DFT results

1. Ca2MgSi2 [C2/m]: r2SCAN meta-GGA n(Si 3p) per atom summed over filled states 4.0, occupied Si 3p band centre relative to E_F -2.43 eV